Calculated properties

Zr4CuIn3 (P4/mmm, no. 123), at the lattice parameters of Zr4AuIn3 | DFT (r2SCAN) | C33: 139.7 GPa | C44: 55.61 GPa | Hill-averaged Poisson ratio: 0.285 | longitudinal acoustic velocity (polycrystalline average): 4.512 km s⁻¹ | transverse acoustic velocity vT in polycrystalline form: 2.474 km s⁻¹ | elastic-constant Debye temperature TD: 296.2 K
W4Cr3 (R-3m) | DFT (PBEsol) | C33: 464.0 GPa | C44: 150.0 GPa | Hill-averaged Poisson ratio: 0.303 | longitudinal acoustic velocity (polycrystalline average): 5.585 km s⁻¹ | transverse acoustic velocity vT in polycrystalline form: 2.968 km s⁻¹ | elastic-constant Debye temperature TD: 410.5 K
CdGa2O4 (cadmium gallium oxide) (R3m, no. 160) | DFT (PBEsol) | C33: 282.9 GPa | C44: 44.42 GPa | Hill-averaged Poisson ratio: 0.359 | longitudinal acoustic velocity (polycrystalline average): 6.034 km s⁻¹ | transverse acoustic velocity vT in polycrystalline form: 2.830 km s⁻¹ | elastic-constant Debye temperature TD: 420.8 K
Ni2Cu7 (P-31m, no. 162) | DFT (r2SCAN) | C33: 316.3 GPa | C44: 55.11 GPa | Hill-averaged Poisson ratio: 0.335 | longitudinal acoustic velocity (polycrystalline average): 5.356 km s⁻¹ | transverse acoustic velocity vT in polycrystalline form: 2.666 km s⁻¹ | elastic-constant Debye temperature TD: 398.6 K
SrNi2Si2 (I4/mmm, no. 139) | DFT (PBEsol) | C33: 105.3 GPa | C44: 64.97 GPa | Hill-averaged Poisson ratio: 0.247 | longitudinal acoustic velocity (polycrystalline average): 5.415 km s⁻¹ | transverse acoustic velocity vT in polycrystalline form: 3.139 km s⁻¹ | elastic-constant Debye temperature TD: 410.2 K
RuZn4Cd2 (I4/mmm, no. 139) | DFT (r2SCAN) | C33: 140.9 GPa | C44: 64.14 GPa | Hill-averaged Poisson ratio: 0.307 | longitudinal acoustic velocity (polycrystalline average): 4.490 km s⁻¹ | transverse acoustic velocity vT in polycrystalline form: 2.372 km s⁻¹ | elastic-constant Debye temperature TD: 307.9 K
Ir2PbGa2 (P63/mmc) | DFT (r2SCAN) | C33: 204.4 GPa | C44: 64.61 GPa | Hill-averaged Poisson ratio: 0.370 | longitudinal acoustic velocity (polycrystalline average): 3.729 km s⁻¹ | transverse acoustic velocity vT in polycrystalline form: 1.696 km s⁻¹ | elastic-constant Debye temperature TD: 214.7 K
Ti4MoIr3 (I4/mmm), on the lattice of Hf4MoIr3 | DFT (r2SCAN) | C33: 244.9 GPa | C44: 49.38 GPa | Hill-averaged Poisson ratio: 0.296 | longitudinal acoustic velocity (polycrystalline average): 4.144 km s⁻¹ | transverse acoustic velocity vT in polycrystalline form: 2.231 km s⁻¹ | elastic-constant Debye temperature TD: 286.1 K